Calculated properties

r²SCAN molecular dynamics run on a-SiO₂ with F (reconstructed), one impact of a neutral 25 eV Ar atom, normal incidence at 0 K, aimed 0.1 Å off the highest Si, the path missing an F 0.8 Å above the top by 0.89 Å and an Si 0.4 Å below the top by 0.10 Å, z measured downward from the host's highest atom, negative above it (remark: one trajectory, not a mean; a learned potential made the glass) finished: distance from the projectile to its nearest atom (at 42.8 fs) = 1.96 Å, distance from the projectile to its nearest atom (at 62.5 fs) = 2.69 Å, distance from the projectile to its nearest atom (at 80.1 fs) = 3.32 Å, distance from the projectile to its nearest atom (at 97.7 fs) = 3.84 Å
r²SCAN molecular dynamics run on single layer of WS₂, one impact of a neutral 15 eV Ar atom, incidence 0° from the normal, target 0.1 Å from the outermost W, straight path 1.77 Å and 1.80 Å from two S atoms at the top, T_slab = 0 K, depth counted down from the host's highest atom, negative above (remark: one trajectory, not a mean) finished: distance from the projectile to its nearest atom (at 74.4 fs) = 2.75 Å, distance from the projectile to its nearest atom (at 90.5 fs) = 2.87 Å, distance from the projectile to its nearest atom (at 103.9 fs) = 3.22 Å, distance from the projectile to its nearest atom (at 116.7 fs) = 3.86 Å
r²SCAN molecular dynamics run on Si(111), with one CH3 on each top Si atom, one impact of a neutral 50 eV Ar atom, incident along the normal, aimed at a point 0.1 Å from the highest Si atom, on a line that passes 0.96 Å from H 2.3 Å above the top and 0.99 Å from H 2.3 Å above the top, slab at 0 K, depths below the host's highest atom, negative above it (remark: one trajectory, not a mean) finished: distance from the projectile to its nearest atom (at 0.8 fs) = 3.17 Å, distance from the projectile to its nearest atom (at 5 fs) = 2.56 Å, distance from the projectile to its nearest atom (at 9.2 fs) = 2.00 Å, distance from the projectile to its nearest atom (at 13.7 fs) = 1.60 Å, distance from the projectile to its nearest atom (at 14.7 fs) = 1.52 Å, distance from the projectile to its nearest atom (at 19.7 fs) = 1.38 Å
r²SCAN molecular dynamics run on a-Al₂O₃ with F (reconstructed), one impact of a neutral 15 eV Ar atom, at normal incidence, aiming point 0.1 Å from the highest-lying atom (F), impact line 0.07 Å from F 1.3 Å higher than the top and 0.98 Å from Al at the top, slab temperature 0 K, depths taken below the host's highest atom, negative above it (remark: one trajectory, not a mean; a learned potential made the glass) finished: distance from the projectile to its nearest atom (at 1.3 fs) = 3.24 Å, distance from the projectile to its nearest atom (at 8.9 fs) = 2.59 Å, distance from the projectile to its nearest atom (at 16.7 fs) = 1.98 Å, distance from the projectile to its nearest atom (at 24 fs) = 1.68 Å, distance from the projectile to its nearest atom (at 28 fs) = 1.75 Å, distance from the projectile to its nearest atom (at 63.1 fs) = 3.28 Å
r²SCAN molecular dynamics run on bare W(100), one impact of a neutral 25 eV He atom, incident along the normal, on a line that passes 1.45 Å from W at the top and 1.70 Å from W at the top, slab at 0 K, depths below the host's highest atom, negative above it (remark: one trajectory, not a mean) finished: distance from the projectile to its nearest atom (at 13.1 fs) = 1.09 Å, distance from the projectile to its nearest atom (at 31.6 fs) = 1.39 Å, distance from the projectile to its nearest atom (at 49.7 fs) = 1.55 Å, distance from the projectile to its nearest atom (at 67.6 fs) = 1.68 Å, distance from the projectile to its nearest atom (at 82.5 fs) = 3.82 Å